Calculated properties

Pd3In2As [Cmc21]
functional: optPBE-vdW
density of states within about 0.4 eV of the Fermi level: 0.440 states/eV per atom

Sn3Te2S2 [C2/m]
functional: PET-OMAD-S (machine-learned potential)
formation energy: -0.32 eV per atom

BaFeP(100) surface [P4/nmm, tetragonal], t_film = 5.7 Å
functional: HSE06
magnetic moment: 0.97 μB per atom

Ba2LaNbO6 [C2/m], Te substituting for Nb, 1 in 4
functional: PBEsol
remark: doubtful
net spin moment of the cell: 0.110 μB
largest spin moment on one atom: 0.019 μB

stannite-type copper cadmium tin selenide, Mn on the Cu site, 1 out of 10
functional: r2SCAN+rVV10
remark: doubtful: the moment doesn't fit the electron count, so bands are partly filled on this k-mesh
theoretical gap between filled and empty levels: 0.000 eV

cobalt(II) fluorosulfate (CoS2O6F2) [P-3, trigonal]
functional: r2SCAN+rVV10
largest spin moment on one atom: 2.687 μB

InAl2P3 [Cc], (010) surface, 11.9 Å film
functional: HISS
theoretical band gap: 2.33 eV

Fe2CoPt(100) surface [I-4m2, tetragonal], t_film = 7.2 Å
functional: HISS
remark: doubtful: the cells may be in different spin or electronic states, so their differences needn't come from the stated change
magnetic moment: 2.21 μB per atom

CaLa3Se4 [Cmmm], I substituting for Se (next to 2 Ca and 4 La), 1 in 16
functional: r2SCAN+D3(BJ)
density of states within about 0.4 eV of the Fermi level: 0.531 states/eV per atom

rubidium hexafluorobismuthate (RbBiF6) [R-3, rhombohedral], (11-20) face, t_film = 7.8 Å
functional: HSE06
theoretical band gap: 5.52 eV

IrNiSi [F-43m, cubic], Sb on the Si site, 1 out of 8
functional: r2SCAN+SOC
density of states within about 0.4 eV of the Fermi level: 0.390 states/eV per atom

Na2Li2ZrS3O [Cm, monoclinic]
functional: r²SCAN
theoretical band gap: 2.26 eV

K2TiWN4 [I-4, tetragonal], neutral N vacancy, 40-atom host supercell
functional: DD-RSH-CAM
theoretical widest gap near the Fermi level: 2.091 eV
theoretical gap between filled and empty levels: 0.938 eV
net spin moment of the cell: 1 μB
largest spin moment on one atom: 0.237 μB

stannous oxalate (SnC2O4) [C2/c, monoclinic], Si on the C site, 1 out of 12
functional: HSE06
remark: doubtful: it includes the strain energy of another functional's geometry
substitution energy: -1.37 eV

RhPtSi [F-43m, cubic], Fe on the Pt site, 1 out of 8
functional: PBEsol
substitution energy: 1.69 eV

V3B2 [P4/mbm, tetragonal], Ir on the vanadium site (12-fold site), 1 out of 18
functional: LDA
density of states within about 0.4 eV of the Fermi level: 0.442 states/eV per atom

ordered In0.75Al0.25As0.875Sb0.125 [P3m1, trigonal], Ge on the As site (site 4 of 7), 14.3% Ge doping
functional: Hartree-Fock
remark: doubtful
net spin moment of the cell: 0.250 μB
largest spin moment on one atom: 0.132 μB

ScFeSi [P4/nmm, tetragonal]
functional: HSE06
density of states within about 0.2 eV of the Fermi level: 0.537 states/eV per atom

Hf2Nb16C15 [P1, triclinic], dopants on nearby sites
functional: r2SCAN+rVV10+SOC
remark: doubtful: it includes the strain energy of another functional's geometry
interaction energy of the pair (negative for attraction): 0.144 eV

Ti4AlSiC2 [P-6m2, hexagonal], neutral Ti vacancy (site 1 of 2), 32-atom simulation cell, with respect to the elemental phases
functional: mBEEF
remark: doubtful: it includes the strain energy of another functional's geometry
formation energy: 5.21 eV

Tl2ReCl2Br4 [C2/m, monoclinic]
functional: PBEsol
remark: not the ground state; without LO-TO splitting
highest zone-center phonon: 317 cm⁻¹

MgRh2Si [Cmcm, orthorhombic]
functional: r²SCAN
lattice constant a: 2.989 Å
lattice constant b: 10.96 Å
lattice constant c: 6.962 Å

MgTi2C(10-10) surface [P63/mmc, hexagonal], t_film = 13.3 Å
functional: r²SCAN
surface energy: 2.17 J/m²

HfTa2Pt2S10 [P-1], As substituting for S (next to 1 Hf and 2 Ta), 1 in 20
functional: HISS+SOC
density of states within about 0.4 eV of the Fermi level: 0.211 states/eV per atom

NiCuIn4 [P4/mmm], (101) surface, 10.7 Å film
functional: r²SCAN
mean distance to the nearest neighbour: 2.647 Å
distance between the film's outermost nuclei: 8.734 Å
shortest distance between two atoms: 2.617 Å

Si4C3Ge(100) surface [Pmn21, orthorhombic], t_film = 8.0 Å
functional: r2SCAN+D3(BJ)
theoretical band gap: 0.43 eV

Ba2AgCu(11-20) surface [R3m, rhombohedral], t_film = 6.9 Å
functional: HSE06
density of states within about 0.2 eV of the Fermi level: 0.597 states/eV per atom

ordered Y4CSe1.5S0.5 [C2/m, monoclinic]
functional: PET-OMAD-S (machine-learned potential)
formation energy: -1.26 eV per atom

BeZn4S3Te2 [R3m, rhombohedral]
functional: PBEsol
hole mass (harmonic mean over directions): 0.271 m_e
shear modulus (Hill average): 29.52 GPa
Young's modulus (Hill average): 76.91 GPa
elastic constant C11: 105.3 GPa
elastic constant C12: 44.83 GPa

NaCd2GaO4 [I-42m, tetragonal], neutral native O interstitial, 40-atom host supercell
functional: optPBE-vdW
theoretical widest gap near the Fermi level: 0.730 eV
theoretical gap between filled and empty levels: 0.730 eV

Au6InSn3(110) surface [Cmc21, orthorhombic], t_film = 13.9 Å
functional: optPBE-vdW
density of states within about 0.2 eV of the Fermi level: 0.373 states/eV per atom

Sn6GeSi5 [P3m1], neutral Sn vacancy (site 4 of 6), 36-atom cell
functional: LDA
remark: doubtful
net spin moment of the cell: 0.054 μB